First-principles data

TaW6Mo (space group Cmmm) was studied in GGA-PBEsol, where its density of states within about 0.4 eV of the Fermi level equals 0.416 states/eV per atom.